Computed values

HSE06 run on oxygen vacancy near the a-Al2O3/a-InGa3Zn2O8 interface, interface 1, depth 4.2 Å into a-Al2O3, 4 aluminum neighbors (remark: one site in one model; a lower structure may be missing; this method missed its lab check) finished: effective correlation energy U (negative for negative-U behavior), charge state +1 = -1.15 eV
ωB97X-D3(BJ) run on gaseous SiHMe2Cl⁺, doublet, cation of: chlorodimethylsilane finished: zero-point energy = 2.217 eV